Computed values

At the transition-state theory on optB88-vdW//r2SCAN+rVV10 level, the reaction [C4H10O2Si]H* + HfCl4 → [C4H10O2Si]HfCl3* + HCl at a full inhibitor layer of butyltrihydroxysilane (bound by Si(nBu)(OH)3 + H* → SiC4H11O2* + H2O; 2.8 per nm²) on amorphous SiO2 surface with an OH density of 4.1 nm⁻² (1.45 nm² supercell, gas pressure 10 Pa) (remark: not checked against measurements; one patch of a glass that a learned potential made; the slab has a lower form; with estimated vibrations) shows a Arrhenius activation energy of the reaction from the adsorbed state (250 °C) of 0.68 eV, a log10 of the rate constant of the reaction from the adsorbed state in s⁻¹ (250 °C) of 6.5, a log10 of the reverse rate constant in s⁻¹ (250 °C) of 11.7, a Arrhenius activation energy of desorption of the gaseous product (250 °C) of 0.36 eV, a log10 of the rate constant of desorption of the gaseous product in s⁻¹ (250 °C) of 12.1 and a log10 of the reaction probability per collision (250 °C) of 0.0.
According to transition-state theory on optB88-vdW//r2SCAN+rVV10, the reaction O-H* + MoO2Cl2 → O-MoO2Cl* + HCl at a full inhibitor layer of aniline (bound by aniline + OH* → C6H6N* + H2O; 4.2 per nm²), less one molecule per cell, on amorphous HfO2 surface with an OH density of 6.7 nm⁻² (1.19 nm² supercell, gas pressure 10 Pa) (remark: not checked against measurements; a higher saddle may lie on the way; one patch of a glass that a learned potential made; with estimated vibrations) has a Arrhenius activation energy of the reaction from the adsorbed state (400 °C) of 1.05 eV, a log10 of the rate constant of the reaction from the adsorbed state in s⁻¹ (400 °C) of 5.3 and a log10 of the reaction probability per collision (400 °C) of -4.5.
According to transition-state theory on rev-vdW-DF2//r2SCAN+rVV10, the reaction Hf(NMe2)4 → C8H23HfN4* + H* (by C-H scission; Hf(NMe2)4 = tetrakis(dimethylamido)hafnium) at a full inhibitor layer of butyl(dimethylamino)dimethylsilane (bound by SiMe2(nBu)(NMe2) → SiC8H20N* + ½ H2; 2.0 per nm²) on bare W(110) (1.48 nm² cell, gas at 10 Pa) (remark: not checked against measurements; an unconfirmed saddle; the inhibitors move aside, over an unknown barrier; with estimated vibrations) has a Arrhenius activation energy of the reaction from the adsorbed state (250 °C) of 1.41 eV, a log10 of the rate constant of the reaction from the adsorbed state in s⁻¹ (250 °C) of -5.1, a log10 of the reverse rate constant in s⁻¹ (250 °C) of 7.7 and a log10 of the reaction probability per collision (250 °C) of -17.4.
According to transition-state theory on optB88-vdW//r2SCAN+rVV10, the reaction N-H* + SiMe2(C2H4CF3)(NMe2) → N-SiMe2(C2H4CF3)* + HNMe2 (SiMe2(C2H4CF3)(NMe2) = (dimethylamino)dimethyl(3,3,3-trifluoropropyl)silane) on NH2/NH-terminated amorphous Si3N4 (4.3 NH2/nm², 4.3 NH/nm²) (1.16 nm² supercell, gas pressure 10 Pa) (remark: r2SCAN+rVV10 missed its lab check on sticking probabilities; its edge-sharing tetrahedra may be unusually reactive; one patch of a glass that a learned potential made; the slab has a lower form) has a Arrhenius activation energy of the reaction from the adsorbed state (250 °C) of 1.37 eV, a log10 of the rate constant of the reaction from the adsorbed state in s⁻¹ (250 °C) of -2.2, a log10 of the reverse rate constant in s⁻¹ (250 °C) of -3.1 and a log10 of the reaction probability per collision (250 °C) of -11.8.
According to transition-state theory on optB88-vdW//r2SCAN+rVV10, the reaction C3H9OSi* + H2O → C3H10OSi + OH* at a full inhibitor layer of (dimethylamino)trimethylsilane (bound by SiMe3(NMe2) + H* → SiC3H9* + C2H7N; 3.4 per nm²) on amorphous TiO2 surface with an OH density of 4.1 nm⁻² (1.46 nm² supercell, gas pressure 10 Pa) (remark: r2SCAN+rVV10 missed its lab check on layers' densities and losses; one patch of a glass that a learned potential made) has a Arrhenius activation energy of the reaction from the adsorbed state (250 °C) of 0.67 eV, a log10 of the rate constant of the reaction from the adsorbed state in s⁻¹ (250 °C) of 4.9, a log10 of the reverse rate constant in s⁻¹ (250 °C) of 12.6 and a log10 of the reaction probability per collision (250 °C) of -7.0.
At the transition-state theory on optB88-vdW//r2SCAN+rVV10 level, the reaction RuCpEt(CO)2 → C9H9O2Ru* + H* (by C-H scission; RuCpEt(CO)2 = dicarbonyl(cyclopentadienyl)(ethyl)ruthenium) on bare Ru(0001) (1.01 nm² cell, gas at 10 Pa) (remark: r2SCAN+rVV10 missed its lab check on sticking probabilities; a lower path may exist; with estimated vibrations) shows a Arrhenius activation energy of the reaction from the adsorbed state (250 °C) of 0.19 eV, a log10 of the rate constant of the reaction from the adsorbed state in s⁻¹ (250 °C) of 11.1, a log10 of the reverse rate constant in s⁻¹ (250 °C) of 7.1 and a log10 of the reaction probability per collision (250 °C) of 0.0.
At the transition-state theory on optB88-vdW//r2SCAN+rVV10 level, the reaction HfCl4 → HfCl3* + Cl* at a full inhibitor layer of 1,3-dimethylimidazol-2-ylidene (bound by IMe → C5H7N2* + ½ H2; 3.4 per nm²), less one molecule per cell, on bare Cu(111) (1.48 nm² cell, gas at 10 Pa) (remark: not checked against measurements; the inhibitors move aside, over an unknown barrier; with estimated vibrations) shows a Arrhenius activation energy of the reaction from the adsorbed state (250 °C) of 0.47 eV, a log10 of the rate constant of the reaction from the adsorbed state in s⁻¹ (250 °C) of 8.6, a log10 of the reverse rate constant in s⁻¹ (250 °C) of 8.3 and a log10 of the forward rate per site in s⁻¹, ignoring the reverse reaction (250 °C) of 3.5.
According to transition-state theory on optB88-vdW//r2SCAN+rVV10, the reaction [C5H7O2]* + Mo(cht)(CO)3 → [C5H7O2]Mo(cht)(CO)2* + CO (Mo(cht)(CO)3 = tricarbonyl(cycloheptatriene)molybdenum) at a full inhibitor layer of acetylacetone (enol) (bound by Hacac + OH* → C5H7O2* + H2O; 3.6 per nm²) on amorphous Al2O3 surface with an OH density of 7.2 nm⁻² (1.11 nm² supercell, gas pressure 10 Pa) (remark: not checked against measurements; an unconfirmed saddle; one patch of a glass that a learned potential made; the slab has a lower form; with estimated vibrations) has a Arrhenius activation energy of the reaction from the adsorbed state (250 °C) of 1.55 eV, a log10 of the rate constant of the reaction from the adsorbed state in s⁻¹ (250 °C) of -3.1, a log10 of the reverse rate constant in s⁻¹ (250 °C) of 10.4 and a log10 of the reaction probability per collision (250 °C) of -14.9.
According to transition-state theory on rev-vdW-DF2//r2SCAN+rVV10, the reaction Ru(tmm)(CO)3 → Ru(tmm)(CO)2* + CO (Ru(tmm)(CO)3 = tricarbonyl(trimethylenemethane)ruthenium) at a full inhibitor layer of acetylacetone (enol) (bound by Hacac + OH* → C5H7O2* + H2O; 3.0 per nm²), less one molecule per cell, on hydroxylated monoclinic ZrO2(-111), with 4.5 bridging OH per nm² (1.33 nm² cell, gas at 10 Pa) (remark: not checked against measurements; a spectator ligand has slipped on or left its metal; the reference layer relaxed to a lower form; with estimated vibrations) has a Arrhenius activation energy of the reaction from the adsorbed state (250 °C) of 2.09 eV, a log10 of the rate constant of the reaction from the adsorbed state in s⁻¹ (250 °C) of -7.2, a log10 of the reverse rate constant in s⁻¹ (250 °C) of 10.4 and a log10 of the reaction probability per collision (250 °C) of -21.1.
According to transition-state theory on r2SCAN+rVV10, the reaction MoCl5 → MoCl4* + Cl* at a full inhibitor layer of pivalic acid (bound by tBuCOOH → C5H9O2* + ½ H2; 3.9 per nm²), less one molecule per cell, on bare TiN(100) (1.78 nm² cell, gas at 10 Pa) (remark: not checked against measurements; each molecule is taken to wait as the bound ion; the adsorbed precursor is ionized, so this holds only at about one per cell; with estimated vibrations) has a Arrhenius activation energy of the reaction from the adsorbed state (400 °C) of 0.31 eV, a log10 of the prefactor of the reaction from the adsorbed state in s⁻¹ (400 °C) of 10.8, a log10 of the rate constant of the reaction from the adsorbed state in s⁻¹ (400 °C) of 8.4 and a log10 of the forward rate per site in s⁻¹, ignoring the reverse reaction (400 °C) of 4.1.
According to transition-state theory on r2SCAN+rVV10, the reaction [C2H5S]* + Mo(CO)6 → [C2H5S]Mo(CO)5* + CO at a full inhibitor layer of ethanethiol (bound by EtSH → C2H5S* + ½ H2; 5.9 per nm²) on bare Mo(110) (1.54 nm² cell, gas at 10 Pa) (remark: not checked against measurements; from a constrained structure, not a true saddle; with estimated vibrations) has a Arrhenius activation energy of the reaction from the adsorbed state (250 °C) of 4.20 eV, a log10 of the prefactor of the reaction from the adsorbed state in s⁻¹ (250 °C) of 9.0, a log10 of the rate constant of the reaction from the adsorbed state in s⁻¹ (250 °C) of -31.5 and a log10 of the reaction probability per collision (250 °C) of -44.6.